First-principles data

1. wurtzite-phase Al₀.₆₇Sc₀.₃₃N(0001) capacitor with SrO-terminated SrNbO₃(001) top and bottom electrodes shorted together, 8 cation planes thick, ordered alloy with zigzag chains of the rarer cation, cubic perovskite SrNbO3 strained to fit the film, abrupt single-domain model: r²SCAN+rVV10 (remark: this method missed its lab check; an electrode reconstructed; carriers spilled into the film in r2SCAN+rVV10, so barriers and fields reflect a pinned band edge, not the interface; includes any change in the interface's bonding) electron barrier change ΔΦn upon polarization switching (away from the electrode minus toward it) 2.38 eV, change in electron barrier height on polarisation reversal (away from the electrode minus towards it, rescaled to a thick film) 3.40 eV, effective electrode screening length (λ_eff) 0.142 Å
2. short-circuited metal-ferroelectric-metal capacitor of P4mm PbTiO₃(001) with RuO₂-terminated SrRuO₃(001) as the metal, thickness 17 cation planes, terminated by PbO, in-plane biaxial strain -2%, SrRuO₃ in the cubic perovskite structure strained to match the ferroelectric, abrupt junctions, single-domain state: TASK on r²SCAN+rVV10 geometries (remark: the same calculation in r2SCAN+rVV10 missed its lab check; sensitive to spin; carriers spilled into the film in r2SCAN+rVV10, so barriers and fields reflect a pinned band edge, not the interface; includes any change in the interface's bonding) electron barrier change ΔΦn upon polarization switching (away from the electrode minus toward it) 2.14 eV
3. zero-bias junction of w-Al₀.₇₅Sc₀.₂₅N(0001) with C-terminated TaC(111) on both sides, tFE = 8 cation layers, ordered alloy (minority-cation zigzag chains), B1-TaC strained to match the FE, single domain, abrupt electrode/FE interfaces: TASK on r²SCAN+rVV10 geometries (remark: the same calculation in r2SCAN+rVV10 missed its lab check; includes any change in the interface's bonding) electron barrier change ΔΦn upon polarization switching (away from the electrode minus toward it) -0.84 eV
4. wurtzite-phase Al₀.₆₇Sc₀.₃₃N(0001) layer between two platinum (001) contacts held at the same potential, single-domain film of 8 cation layers, minority cations ordered in zigzag chains, sharp interfaces, fcc Pt electrodes strained to the film lattice: PBEsol with a finer k-mesh on r²SCAN+rVV10 geometries (remark: the same calculation in r2SCAN+rVV10 missed its lab check; the electrode is strained by up to 5.8%; includes any change in the interface's bonding) electron barrier change ΔΦn upon polarization switching (away from the electrode minus toward it) -0.20 eV
5. a shorted capacitor of polar (Pca21) Hf0.5Zr0.5O2 (001) between Mo(110) electrodes, 8 cation planes thick, ordered alloy, bcc Mo strained to fit the film, abrupt single-domain model, polarization counted from cubic fluorite, with 1/2 O removed and 1/2 N added for each outermost cation at its top interface, at the bottom electrode: r²SCAN+rVV10 (remark: this method missed its lab check; includes any change in the interface's bonding) electron barrier change ΔΦn upon polarization switching (away from the electrode minus toward it) 0.19 eV, change in electron barrier height on polarisation reversal (away from the electrode minus towards it, rescaled to a thick film) 0.19 eV, effective electrode screening length (λ_eff) 0.015 Å
6. zero-bias junction of w-Al₀.₆₇Sc₀.₃₃N(0001) with Al-terminated RuAl(001) on both sides, thickness 8 cation layers, zigzag-chain ordering of the minority cation, RuAl in the CsCl structure strained to the film's in-plane lattice, single domain, abrupt interfaces: PBEsol with a finer k-mesh on r²SCAN+rVV10 geometries (remark: the same calculation in r2SCAN+rVV10 missed its lab check; the electrode is strained by up to 5.5%; includes any change in the interface's bonding) electron barrier change ΔΦn upon polarization switching (away from the electrode minus toward it) -0.06 eV
7. tetragonal P4mm KNbO₃(001) ferroelectric capacitor with Pd(001) electrodes under short-circuit boundary conditions, 17 cation planes thick, ending in NbO2, fcc Pd strained to fit the film, abrupt single-domain model: r²SCAN+rVV10 (remark: this method missed its lab check; sensitive to the k-mesh; carriers spilled into the film in r2SCAN+rVV10, so barriers and fields reflect a pinned band edge, not the interface; includes any change in the interface's bonding) electron barrier change ΔΦn upon polarization switching (away from the electrode minus toward it) 0.39 eV, change in electron barrier height on polarisation reversal (away from the electrode minus towards it, rescaled to a thick film) 0.49 eV, effective electrode screening length (λ_eff) 0.058 Å
8. tetragonal P4mm KNbO₃(001) slab between two TiC(001) contacts held at the same potential, 17 cation planes thick, ending in KO, rock-salt TiC strained to fit the film, abrupt single-domain model: TASK on r²SCAN+rVV10 geometries (remark: the same calculation in r2SCAN+rVV10 missed its lab check; the electrode is strained by up to 8.1%; sensitive to the k-mesh; carriers spilled into the film in r2SCAN+rVV10, so barriers and fields reflect a pinned band edge, not the interface; includes any change in the interface's bonding) electron barrier change ΔΦn upon polarization switching (away from the electrode minus toward it) 0.95 eV
9. wurtzite-phase Al₀.₆₇Sc₀.₃₃N(0001) layer between two molybdenum (110) contacts held at the same potential, thickness 8 cation layers, zigzag-chain ordering of the minority cation, bcc-Mo strained to the film's in-plane lattice, single domain, abrupt interfaces: PBEsol with a finer k-mesh on r²SCAN+rVV10 geometries (remark: the same calculation in r2SCAN+rVV10 missed its lab check; includes any change in the interface's bonding) electron barrier change ΔΦn upon polarization switching (away from the electrode minus toward it) -0.33 eV
10. wurtzite-phase GaN(0001) layer between two tantalum (110) contacts held at the same potential, 8 cation planes thick, bcc Ta strained to fit the film, single domain: RPBE on r²SCAN+rVV10 geometries (remark: the same calculation in r2SCAN+rVV10 missed its lab check; an interface reacted; carriers spilled into the film in r2SCAN+rVV10, so barriers and fields reflect a pinned band edge, not the interface; includes any change in the interface's bonding) electron barrier change ΔΦn upon polarization switching (away from the electrode minus toward it) -1.33 eV
11. short-circuited metal-ferroelectric-metal capacitor of P4mm BaTiO₃(001) with SrO-terminated SrRuO₃(001) as the metal, 25-cation-layer film, TiO₂ termination, SrRuO₃ (cubic perovskite) strained to the film lattice, abrupt monodomain model: spin-polarized r²SCAN+rVV10 on geometries relaxed without spin (remark: the same calculation in r2SCAN+rVV10 missed its lab check; a band edge is near the Fermi level in r2SCAN+rVV10, so carriers may spill into the film; includes any change in the interface's bonding) electron barrier change ΔΦn upon polarization switching (away from the electrode minus toward it) 0.93 eV
12. short-circuited metal-ferroelectric-metal capacitor of P4mm BaTiO₃(001) with SrO-terminated SrVO₃(001) as the metal, 17-cation-layer film, TiO₂ termination, SrVO₃ (cubic perovskite) strained to the film lattice, abrupt monodomain model: PBEsol with a finer k-mesh on r²SCAN+rVV10 geometries (remark: the same calculation in r2SCAN+rVV10 missed its lab check; sensitive to spin; carriers spilled into the film in r2SCAN+rVV10, so barriers and fields reflect a pinned band edge, not the interface; includes any change in the interface's bonding) electron barrier change ΔΦn upon polarization switching (away from the electrode minus toward it) 0.49 eV
13. a shorted capacitor of wurtzite GaN (0001) between Ti-ended TiN(111) electrodes, 8 cation planes thick, rock-salt TiN strained to fit the film, abrupt single-domain model: PBEsol on r²SCAN+rVV10 geometries (remark: the same calculation in r2SCAN+rVV10 missed its lab check; the electrode is strained by up to 6.6%; carriers spilled into the film in r2SCAN+rVV10, so barriers and fields reflect a pinned band edge, not the interface; includes any change in the interface's bonding) electron barrier change ΔΦn upon polarization switching (away from the electrode minus toward it) -0.60 eV
14. a shorted capacitor of tetragonal (P4mm) PbTiO3 (001) between IrO2-ended SrIrO3(001) electrodes, 17 cation planes thick, ending in PbO, cubic perovskite SrIrO3 strained to fit the film, abrupt single-domain model: TASK on r²SCAN+rVV10 geometries (remark: the same calculation in r2SCAN+rVV10 missed its lab check; a band edge is near the Fermi level in r2SCAN+rVV10, so carriers may spill into the film; includes any change in the interface's bonding) electron barrier change ΔΦn upon polarization switching (away from the electrode minus toward it) 1.24 eV
15. shorted MIM structure with rhodium-terminated RhAl(001) plates and a (001)-oriented P4mm KNbO₃ insulator, NbO₂-terminated film of 17 cation planes, RhAl electrodes (CsCl structure) coherently strained to the film, sharp interfaces, monodomain: TASK on r²SCAN+rVV10 geometries (remark: the same calculation in r2SCAN+rVV10 missed its lab check; the electrode is strained by up to 5.6%; sensitive to the k-mesh; carriers spilled into the film in r2SCAN+rVV10, so barriers and fields reflect a pinned band edge, not the interface; includes any change in the interface's bonding) electron barrier change ΔΦn upon polarization switching (away from the electrode minus toward it) 0.41 eV
16. Rh/o-Hf₀.₅Zr₀.₅O₂/Rh stack in short circuit ((001)-oriented Pca2_1 film, (111)-oriented metal), single-domain ordered-alloy film of 8 cation layers, abrupt interfaces, fcc-Rh coherently strained to the film, cubic fluorite as the polarization reference: TASK on r²SCAN+rVV10 geometries (remark: the same calculation in r2SCAN+rVV10 missed its lab check; the electrode is strained by up to 5.4%; includes any change in the interface's bonding) electron barrier change ΔΦn upon polarization switching (away from the electrode minus toward it) -0.31 eV
17. MFM capacitor at 0 V (ferroelectric: Pca21 HfO₂ (111), both electrodes: Rh (111)), thickness 6 cation planes, fcc-Rh strained in plane to the ferroelectric, atomically sharp interfaces, monodomain, polarization with respect to the cubic fluorite phase: RPBE on r²SCAN+rVV10 geometries (remark: the same calculation in r2SCAN+rVV10 missed its lab check; includes any change in the interface's bonding) electron barrier change ΔΦn upon polarization switching (away from the electrode minus toward it) -0.09 eV
18. shorted MIM structure with nickel-terminated NiAl(001) plates and a (001)-oriented P4mm PbTiO₃ insulator, TiO₂-terminated film of 17 cation planes, NiAl electrodes (CsCl structure) coherently strained to the film, sharp interfaces, monodomain: spin-polarized r²SCAN+rVV10 on geometries relaxed without spin (remark: the same calculation in r2SCAN+rVV10 missed its lab check; carriers spilled into the film in r2SCAN+rVV10, so barriers and fields reflect a pinned band edge, not the interface; includes any change in the interface's bonding) electron barrier change ΔΦn upon polarization switching (away from the electrode minus toward it) 1.13 eV
19. zero-bias junction of w-Al₀.₆₇Sc₀.₃₃N(0001) with Ti-terminated TiN(111) on both sides, 8 cation planes thick, ordered alloy with zigzag chains of the rarer cation, rock-salt TiN strained to fit the film, single domain, with 1/3 N added for each outermost cation at its top interface, at the top electrode: PBEsol on r²SCAN+rVV10 geometries (remark: the same calculation in r2SCAN+rVV10 missed its lab check; the electrode is strained by up to 5.6%; an interface reacted; carriers spilled into the film in r2SCAN+rVV10, so barriers and fields reflect a pinned band edge, not the interface; includes any change in the interface's bonding) electron barrier change ΔΦn upon polarization switching (away from the electrode minus toward it) -1.77 eV
20. wurtzite-phase Al₀.₆₇Sc₀.₃₃N (0001) layer between two grounded Ti-terminated TiB₂ (0001) contacts, thickness 8 cation layers, zigzag-chain ordering of the minority cation, TiB₂ in the AlB₂ structure strained to the film's in-plane lattice, single domain, abrupt interfaces: TASK on r²SCAN+rVV10 geometries (remark: the same calculation in r2SCAN+rVV10 missed its lab check; the electrode is strained by up to 6.8%; sensitive to spin; includes any change in the interface's bonding) electron barrier change ΔΦn upon polarization switching (away from the electrode minus toward it) -1.36 eV
21. ferroelectric Pca2_1 Hf₀.₅Zr₀.₅O₂(001) film sandwiched between Ti-terminated TiN(111) electrodes under short-circuit conditions, 8 cation planes thick, ordered alloy, rock-salt TiN strained to fit the film, abrupt single-domain model, polarization counted from cubic fluorite, with Ti in place of all the outermost cations at its top interface, at the top electrode: spin-polarized r²SCAN+rVV10 on geometries relaxed without spin (remark: the same calculation in r2SCAN+rVV10 missed its lab check; sensitive to spin; includes any change in the interface's bonding) electron barrier change ΔΦn upon polarization switching (away from the electrode minus toward it) 0.64 eV
22. a shorted capacitor of tetragonal (P4mm) PbTiO3 (001) between Cr(001) electrodes, 17 cation planes thick, ending in PbO, bcc Cr strained to fit the film, abrupt single-domain model: PBEsol on r²SCAN+rVV10 geometries (remark: the same calculation in r2SCAN+rVV10 missed its lab check; carriers spilled into the film in r2SCAN+rVV10, so barriers and fields reflect a pinned band edge, not the interface; includes any change in the interface's bonding) electron barrier change ΔΦn upon polarization switching (away from the electrode minus toward it) -0.15 eV
23. a shorted capacitor of tetragonal (P4mm) BaTiO3 (001) between Ir(001) electrodes, 17 cation planes thick, ending in TiO2, fcc Ir strained to fit the film, abrupt single-domain model: RPBE on r²SCAN+rVV10 geometries (remark: the same calculation in r2SCAN+rVV10 missed its lab check; carriers spilled into the film in r2SCAN+rVV10, so barriers and fields reflect a pinned band edge, not the interface; includes any change in the interface's bonding) electron barrier change ΔΦn upon polarization switching (away from the electrode minus toward it) 0.61 eV
24. ferroelectric Pca2_1 HfO₂(111) film sandwiched between W-terminated WN(0001) electrodes under short-circuit conditions, single-domain film of 6 cation layers, sharp interfaces, WN (NiAs structure) strained to the film lattice, P relative to cubic fluorite: LDA on r²SCAN+rVV10 geometries (remark: the same calculation in r2SCAN+rVV10 missed its lab check; the electrode is strained by up to 5.0%; includes any change in the interface's bonding) electron barrier change ΔΦn upon polarization switching (away from the electrode minus toward it) -0.65 eV